Simulation summary

We ran PBEsol on HSE06 geometries on interstitial N next to interstitial N in wurtzite AlN in P63mc (charge -1, spin 1/2, about C1 symmetry, nucleus: Al with 4 N at 1.82 to 1.90 Å, 4.18 Å from the atom with the most spin) (remark: the isotropic part lacks core polarization) and found that its ²⁷Al isotropic hyperfine coupling constant is 8.11 MHz and its axial part b of the aluminum-27 hyperfine interaction (A∥ = A_iso + 2b) is 1.75 MHz.

We ran PBEsol on HSE06 geometries on zinc at the aluminum position adjacent to zirconium at the aluminum position in alpha-Al2O3 in R-3c (charge +1, spin 1/2, about C1 symmetry, nucleus: Al with 6 O at 1.85 to 1.96 Å, 1.93 Å from the atom with the most spin) (remark: the isotropic part lacks core polarization) and found that its ²⁷Al isotropic hyperfine coupling constant is -11.3 MHz and its axial part b of the aluminum-27 hyperfine interaction (A∥ = A_iso + 2b) is 0.58 MHz.